First-principles data

CaSnZnCdO₄ (space group #6); DFT-PBEsol; effective mass of electrons 0.40 m0
TaNb₃C₂N₂ (space group #187), neutral tantalum vacancy defect (Vac_Ta), 32-atom cell; DFT (LDA); DOS within ~0.4 eV of E_F 0.339 states/eV per atom
Cu₆As₂PS₇ (space group #1), close pair; hybrid DFT (HSE06) (remark: doubtful: it includes the strain energy of another functional's geometry); pair interaction energy (negative = attractive) -0.411 eV
Ta4Nb4Pb (space group Imm2); hybrid DFT (HSE06) (remark: doubtful: the cells may differ in a second way, such as a distortion that only some of them made, so their differences needn't come from the stated change); DOS within ~0.4 eV of E_F 0.631 states/eV per atom; Nb₈Pb–Ta₈Pb mixing energy (I4/mmm endmembers as reference) -19.20 meV/atom
BaSr2FeO5, (010) film, about 12 Å thick (on the ordered crystal's own axes), with S for the outermost O; HSE12; magnetic moment per atom 0.56 μB per atom
K₅AuCl₄(1 1 0) surface (space group #12), 12.6 Å film; hybrid DFT (HSE06); calculated E_g 3.96 eV
ScPtAu (space group #107); LAK; DOS within ~0.4 eV of E_F 0.406 states/eV per atom
Y₂CoSi₂(0 1 0) surface (space group #12), 6.1 Å film; HSE12 (remark: doubtful); workfunction 3.63 eV
Mn₂Ga₂Sn(101̄0) surface (space group #164), 7.5 Å film; DFT (r2SCAN); workfunction 4.11 eV
SrCa₂N₂(112̄0) surface (space group #164), 9.8 Å film; r²SCAN+rVV10; ionisation energy 2.94 eV
Ta₃WS₇Se (space group #8), bromine replacing sulfur (Br_S) (site 2 of 7), 1 in 21; rVV10; substitution energy -0.13 eV
AgInGeO₄ (space group #82), neutral oxygen self-interstitial (Oᵢ), 28-atom cell, from the pure elements; DFT (LDA) (remark: doubtful: it includes the strain energy of another functional's geometry); formation enthalpy 0.29 eV
Pd₆ZnIn₅ (space group #12); DFT (r2SCAN); lattice parameter along the a axis 7.901 Å; unit-cell edge length b 13.74 Å; lattice parameter c 4.572 Å; density ρ 10.47 g/cc; mean nearest-neighbour (NN) spacing 2.742 Å; β (conventional cell) 125.3 deg
SrPdTe (space group #194), sulfur replacing tellurium (S_Te), 1 in 18; DFT (r2SCAN); lattice parameter along the a axis 4.630 Å; lattice parameter c 8.505 Å; average of the 3 shortest interatomic distances from the doping site 2.479 Å; change in cell volume per atom -1.010 %
TiCu2Ga (space group Fm-3m); r²SCAN+D3(BJ)-ATM; mean atomic volume 13.1 Å^3/atom
Zr2CuGe4 (space group Cmcm); hybrid DFT (HSE06); DOS within ~0.4 eV of E_F 0.237 states/eV per atom
MgNi2Al (space group P4/mmm); MACE-MPA-0 (machine-learned potential); isotropic shear modulus μ (Hill approximation) 52.25 GPa; Hill-averaged Young's modulus 135.7 GPa; C11 152.4 GPa; C12 92.00 GPa; C13 96.59 GPa; C33 134.9 GPa
Cu3In2GaSe6 (space group C2), Mn substituting for Cu (site 2 of 4), 1 in 6; HSE12s (remark: doubtful: the moment doesn't fit the electron count, so bands are partly filled on this k-mesh); calculated largest energy gap near the Fermi level 1.011 eV; calculated E_gap (HOMO-LUMO) 0.000 eV; cell spin magnetic moment 4.5 μB; maximum site-projected spin moment 4.524 μB
ScPdAu₄(0 1 0) surface (space group #12), 12.9 Å film; HSE12s; calculated E_g 0.00 eV
Rh5Al (space group Cmmm); hybrid DFT (HSE06); DOS within ~0.2 eV of E_F 0.735 states/eV per atom
CaPdCd (space group #62), neutral antisite palladium on the cadmium sublattice (Pd_Cd), 24-atom cell, from the pure elements; DFT-PBEsol; formation enthalpy 0.16 eV
SrBi₂O₄ (space group #12), calcium replacing strontium (Ca_Sr), 1 in 4; SOGGA (remark: doubtful: it includes the strain energy of another functional's geometry); substitution energy 0.07 eV
Ti₃Te(1 1 1) surface (space group #221), 7.1 Å film; mBEEF; workfunction 3.83 eV
Cu₂Cr₃TaS₈ (space group #10), cobalt replacing copper (Co_Cu), 1 in 4; PET-OMat-S (machine-learned potential) (remark: not the ground state); substitution energy 0.17 eV
AlIn₃N₄ (space group #221); DFT (r2SCAN) (remark: doubtful: the cell and its end members may not have kept one structure); InN–AlN mixing energy (Fm3̄m endmembers as reference) 209.4 meV/atom
Al₂SiO₅ (space group #63); DFT-PBEsol; formation energy per atom -2.93 eV atom⁻¹; vs experimental value: Al2SiO5 (sillimanite, Pnma): formation enthalpy -2585.8 kJ/mol (298.15 K)
AgAuSn(1 1 0) surface (space group #216), 13.6 Å film; rVV10; DOS within ~0.2 eV of E_F 0.464 states/eV per atom
LuH2Br (space group R-3m); r²SCAN+D3(BJ); calculated E_g 1.82 eV
RbMgIrCl₆ (space group #149); SevenNet-l3i5 (machine-learned potential) (remark: without LO-TO splitting); top zone-centre optical mode 317 1/cm
rock-salt BaO (space group Fm-3m), Ce substituting for Ba, 6.25% Ce; DFT (r2SCAN) (remark: doubtful: the moment doesn't fit the electron count, so bands are partly filled on this k-mesh); cell spin magnetic moment 1.107 μB; maximum site-projected spin moment 0.689 μB
Mn₂CuCoSe₄ (space group #111); DFT (r2SCAN); magnetic moment per atom 1.25 μB per atom
La₃Mn₂Sb₃O₁₄ (space group #166), germanium replacing antimony (Ge_Sb), 1 in 6; DFT (LDA); calculated E_gap (HOMO-LUMO) 0.000 eV